Calculated properties

According to rev-vdW-DF2, an ordered monolayer of the thiol C18H38S (R-SH → RS* + H*, R = octadecyl, H* on a surface anion) on clean anatase TiO₂(101) surface (molecular coverage 5.17 nm⁻², 2 per periodic cell) (remark: not every molecule is bonded to the surface; protons moved, so the layer isn't quite the equation's product) has a number of gauche dihedrals in the tail chains of 0 per cell, a mean count of surface attachment bonds of 0.5 per molecule and a length of the bond between the molecule's sulfur atom and the surface titanium atom of 2.70 angstrom.

According to HSE06, Mn at the Hf position in monoclinic HfO₂ (space group P2₁/c) (overall spin moment 4 μB when the defect charge is +1, 3 μB when it is 0) (remark: the spin is unsure) has a ΔQ in the one-dimensional configuration coordinate diagram (+1/0) of 2.84 amu^½ Å and a largest single-atom relaxation between charge states +1 and 0 of 0.16 angstrom.

According to rev-vdW-DF2//r2SCAN+rVV10, the etch step (*O)SiF3 + HF(g) → *OH + SiF4(g) (HF breaking the last Si-O back bond; once the site has reacted with 1 HF) on OH-covered amorphous SiO₂ (4.1 nm⁻²) (four-coordinate silicon site, initial bond distances 1.56, 1.57 and 1.57 Å to fluorine and 1.59 Å to oxygen, 1.45 nm² cell) (remark: r2SCAN+rVV10 missed its lab check on barriers; one patch of a glass that a learned potential made; one site of one small amorphous model; the saddle covers only part of the step; the surface is metastable, as it has a lower form) has an activation energy E_a, referenced to the adsorbed state of 1.39 eV, an apparent activation barrier relative to the separated reactants of 0.70 eV and a reverse barrier from the adsorbed products of 1.03 eV.

According to ωB97M-V//ωB97X-D3(BJ), the gas-phase dissociative electron attachment e⁻ + Si(OMe)2(OtBu) → Si(OMe)2 + OtBu⁻ (remark: not checked against measurements) has a thermochemical threshold E_th(0 K) of 0.93 eV.

According to HSE06, germanium atom replacing molybdenum in a free-standing 2H-MoS₂ monolayer has a most positive stable charge state of 1 e and a most negative stable charge state of -2 e.

According to r2SCAN, a Ga atom (bonded to 4 O; 3.41 Å from the defect) at an O vacancy (charge 0; the missing O was bonded to 1 In and 2 Ga; nearest metals Ga at 1.3 Å, Ga at 1.7 Å, In at 2.5 Å, Ga at 3.1 Å and Ga at 3.4 Å) in amorphous 1:4:1 indium-gallium-zinc oxide (remark: not checked against measurements; a learned potential made the glass; with the core hole its sign may differ) has a Ga 1s binding energy shift in the initial-state approximation, relative to the Ga mean in the pristine film of -0.38 eV and an initial-state gallium 1s core-electron binding energy minus that of the same atom without the defect of -0.07 eV.

At the r2SCAN+rVV10 level, a tetragonal PbTiO₃(001) film (space group P4mm) between two short-circuited RuO₂-terminated SrRuO₃(001) electrodes (17-cation-layer film, PbO termination, biaxial epitaxial strain of -3%, SrRuO₃ (cubic perovskite) strained to the film lattice, abrupt monodomain model, polarization pointing from the first layer to the last) (remark: not checked against measurements) shows an out-of-plane polar cation–anion displacement in cation layer 7 of 0.59 angstrom, an out-of-plane polar cation–anion displacement in cation layer 8 of 0.44 angstrom, an out-of-plane polar cation–anion displacement in cation layer 9 of 0.59 angstrom, an out-of-plane polar cation–anion displacement in cation layer 10 of 0.44 angstrom, an out-of-plane polar cation–anion displacement in cation layer 11 of 0.60 angstrom and an out-of-plane polar cation–anion displacement in cation layer 12 of 0.45 angstrom.

At the RPBE level, GaN (space group P6₃mc) (B4 phase, fixed isotropic pressure 4 GPa, shear plane (0001), shear direction [1-100], all other stresses relaxed, hydrostatic state as the reference for stress and strain) shows a Cauchy shear stress at 21% shear strain of 15.3 GPa, a Cauchy shear stress at 24.5% shear strain of 16.8 GPa, a Cauchy shear stress at 28% shear strain of 17.9 GPa, a Cauchy shear stress at 31.5% shear strain of 18.6 GPa and a Cauchy shear stress at 35% shear strain of 18.6 GPa.

At the r2SCAN-D4/SMD//B3LYP-D4 level, the cleavage by aqueous H₃PO₄ of the Si–N bond of Si(OH)₂-NH in cyclic Si(OH)₂NH(SiH₂NH), a cluster model for silicon nitride (with 3 extra explicit water molecules and 1 M etchant, via an associative route) (remark: this method missed its lab check; the change with temperature is unreliable; rough, as its top isn't a saddle; ωB97M-V's Si-N barriers are far below those from measured etch rates) shows a log10 of the per-bond transition state theory rate in s⁻¹ at 80 °C in 1 M etchant of 11.1 and a log10 of the per-bond transition state theory rate in s⁻¹ at 160 °C in 1 M etchant of 9.5.

At the scalar-relativistic r2SCAN level, a free pair of neutral scandium and barium atoms (lowest electronic state found, positive when Ba carries the partial positive charge) shows a dipole moment μ at an interatomic distance of 0.6 Å of -1.52 D, a dipole moment μ at an interatomic distance of 0.7 Å of -2.66 D, a dipole moment μ at an interatomic distance of 0.8 Å of -0.38 D, a dipole moment μ at an interatomic distance of 0.9 Å of 1.45 D, a dipole moment μ at an interatomic distance of 1 Å of 2.32 D and a dipole moment μ at an interatomic distance of 1.1 Å of 2.11 D.

At the ωB97M-V/SMD//B3LYP-D4 level, aqueous Si–N cleavage of the Si(OH)₃-NHSi(OH)₃ cluster model of SiN_x with water as the reactant and H₃PO₄ as the promoter (with 3 extra explicit water molecules and 1 M etchant, via an associative route) (remark: this method missed its lab check) shows an electronic energy ΔE of the prereaction complex referenced to the free reactants of -58.3 kJ mol⁻¹, an electronic energy of TS1 (Si–O bond formation) relative to the isolated reactants of -40.3 kJ mol⁻¹, an electronic energy of INT (adduct) relative to infinitely separated reactants of -58.6 kJ mol⁻¹ and an E_elec(PC) rel. to isolated reactants of -119.5 kJ mol⁻¹.

At the transition-state theory on r2SCAN+rVV10 level, the reaction [C4H12NSi]* + Mo(NMe2)4 → NMe2* + [C4H12NSi]Mo(NMe2)3* (Mo(NMe2)4 = tetrakis(dimethylamido)molybdenum) at a full inhibitor layer of bis(dimethylamino)dimethylsilane (bound by SiMe2(NMe2)2 → SiC4H12N* + C2H6N*; 1.1 per nm²), less one molecule per cell, on clean TiN(100) (at a gas pressure of 10 Pa, in a 1.78 nm² simulation cell) (remark: not checked against measurements; from a constrained structure, not a true saddle; with estimated vibrations) shows a log10 of the forward prefactor in s⁻¹ at 250 °C, with the adsorbed state as the initial state of 13.1 and a decadic logarithm of the rate coefficient in s⁻¹ for reaction out of the adsorbed state at 250 °C of -47.2.

At the HSE06 ΔSCF level, a Ga atom (bonded to 3 O at 1.86 to 1.89 Å and 1 N at 1.88 Å; bonded to the added N; 0.4 Å into the amorphous Al2O3 from the interface) at an O vacancy with added NH (charge 0; at the interface) in a stack of amorphous Al₂O₃ on an amorphous InGaZn₄O₇ substrate (remark: atoms' shifts narrowly missed their lab check; one small model of the interface; includes a wider rearrangement of the stack; atoms move off their sites; includes this model's interface dipole) shows a Ga 2p XPS peak shift toward higher binding energy from the average position inside the amorphous InGaZn₄O₇ before the defect is introduced of 0.15 eV.

At the r2SCAN level, an Au atom occupying an W site in amorphous W₂C (arithmetic mean over sites) (remark: not checked against measurements; a learned potential made the glass; some hops end in hardly any well; only 2 sites gave a value; sites were chosen for an easy hop of the host's atom) shows a migration barrier into a neighboring W vacancy of 0.61 eV.

At the r2SCAN + defect scattering theory level, Al on the Hf site in Al₃Hf (space group I4/mmm) (TiAl3 prototype, Pearson symbol tI8) (remark: not checked against measurements) shows a direction-averaged residual resistivity per atomic percent in the dilute limit of 27.0 μΩ cm per at.%, a residual resistivity increase per at.% of defects along [100], dilute limit of 24.9 μΩ cm per at.% and a specific residual resistivity along the c axis (dilute limit) of 31.3 μΩ cm per at.%.

According to ωB97M-V/SMD//B3LYP-D4, aqueous Si–N cleavage of the Si(NH₂)(OH)₂-NHSiH₃ cluster model of SiN_x with water as the reactant and H₃PO₄ as the promoter (with 3 extra explicit water molecules and 1 M etchant, via an associative route) (remark: this method missed its lab check) has an electronic energy ΔE of the prereaction complex referenced to the free reactants of -80.3 kJ mol⁻¹, an electronic energy of TS1 (Si–O bond formation) relative to the isolated reactants of -57.3 kJ mol⁻¹, a ΔE_elec of the first intermediate (adduct) vs. separated reactants of -88.3 kJ mol⁻¹, an electronic energy of the hydrogen-transfer transition state (TS2) referenced to the infinitely separated reactants of -69.3 kJ mol⁻¹, an electronic energy change on forming the second intermediate (an adduct) from the isolated reactants of -77.9 kJ mol⁻¹ and a ΔE_el of the H-transfer transition state TS3 vs. separated reactants of -67.4 kJ mol⁻¹.